compound; space group; system; functional; remark; result; measured
orthorhombic BiTiSiO5; P2_12_12_1, no. 19; -; r²SCAN+U+rVV10; -; volume 12.3 Å³ per atom; -
Mn11Pb2As6; P4mm; -; r²SCAN with spin-orbit coupling in second variation; -; orbital moment of the most magnetic atom in r2SCAN -0.003 μB; -
triclinic Rb3Li4TlCo6W4O22; P1, no. 1; -; r²SCAN+U; -; volume 16.2 Å³ per atom; -
tetragonal ordered Cd0.5Zn0.5Te; P-4m2, no. 115; -; hybrid DFT (HSE06); -; computed least direct gap 1.82 eV; -
Ni2Pt3; P-3m1; (0001) surface; DFT (r2SCAN); -; work function 5.06 eV; -
BaMg2Sn; Pnma; -; DFT (r2SCAN); -; energy of formation -0.32 eV per atom; -
rhombohedral Pd2HfO5; R-3m, no. 166; -; DFT (r2SCAN); -; net moment 0.00 μB per atom; -
Ti3N; P6322; -; DFT (r2SCAN); -; energy of formation -1.08 eV per atom; -
LaF; P321; -; DFT (r2SCAN); -; energy of formation -2.97 eV per atom; -
InVO4; Pnma; -; r²SCANh; -; net moment 0.00 μB per atom; -
Na2NiN; P-3m1; -; DFT (r2SCAN); -; volume 15.4 Å³ per atom; -
antifluorite Be2Si; -; -; DFT (r2SCAN); -; bulk modulus 101 GPa; -
triclinic SiTe2Se2; P1, no. 1; -; r²SCAN+rVV10; -; energy of formation -0.07 eV per atom; -
orthorhombic Cu3BO6; Pnma, no. 62; -; DFT (r2SCAN); -; volume 8.9 Å³ per atom; -
monoclinic Ca4Zn2NiO2S5; C2/m, no. 12; -; DFT (r2SCAN); the magnetic order is undecided; "largest atomic moment 1.36 μB; magnetisation 0.00 T; size of the spin polarisation at Fermi level 0.00 %; lead of parallel spins over the best other order -2 meV per magnetic atom"; -
Mn7Se8; C2/m; -; DFT (PBEsol); -; computed band gap 0.00 eV; -
rhombohedral BiFe2CrO6; R3, no. 146; -; r²SCAN+U; -; bulk modulus 172 GPa; -
Rb3Cu2Cl9; R-3c; -; DFT (r2SCAN); -; energy of formation -1.31 eV per atom; -
tetragonal Nb2CoPd9; I4/mmm, no. 139; -; DFT (r2SCAN); -; energy of formation -0.30 eV per atom; -
orthorhombic ScAlSiO5; Pna2_1, no. 33; -; DFT (r2SCAN); -; volume 12.7 Å³ per atom; -
Hg2Cd3Se5; Imm2; -; r²SCAN+rVV10; -; volume 28.6 Å³ per atom; -
CsFeO2; Cmce; -; hybrid DFT (HSE06); -; "computed least direct gap 4.46 eV; density 4.56 g/cm³; energy above competing phases 13 meV/atom"; -
orthorhombic GdRuO4; Pca2_1, no. 29; -; DFT (r2SCAN); -; "shear modulus 40 GPa; Young's modulus 107 GPa"; -
L10 PtCd; -; -; DFT (r2SCAN); -; computed band gap 0.00 eV; -
rock salt lithium bromide; -; -; r²SCAN+rVV10; -; computed band gap 5.92 eV; band gap 7.6 eV (rock salt, mostly low-temperature values)
hexagonal Cu3ScIr2O6; P6_3/mcm, no. 193; -; DFT (r2SCAN); -; "density 8.18 g/cm³; cohesive energy 5.15 eV/atom"; -
BiSb2Se5; C2/m; -; r²SCAN+rVV10; -; "energy above competing phases 80 meV/atom; cohesive energy 2.94 eV/atom; states at Fermi level 0.33 per eV per atom"; -
PtN2O7; P-1; -; r²SCAN+rVV10; -; "density 4.50 g/cm³; energy above competing phases 27 meV/atom; cohesive energy 3.89 eV/atom"; -
rhombohedral FeVO3; R-3, no. 148; start: HSE06; spin-polarised G0W0 from HSE06 (with r²SCAN+U's spin-orbit coupling added); -; "band gap by G0W0 from HSE06 with spin-orbit coupling 1.64 eV; splitting of the conduction edge between the spins by G0W0 from HSE06 with spin-orbit coupling 1.91 eV; margin from the conduction edge up to the lowest empty d level by G0W0 from HSE06 with spin-orbit coupling 0.00 eV"; -
orthorhombic Pb5HfO8; P2_12_12, no. 18; -; r²SCAN+rVV10; -; net moment 0.00 μB per atom; -
orthorhombic CdBiAs; I2_12_12_1, no. 24; -; r²SCAN+rVV10; -; bulk modulus 36 GPa; -
triclinic Cu11O8(AsO4)2; P-1, no. 2; -; DFT (r2SCAN); -; bulk modulus 128 GPa; -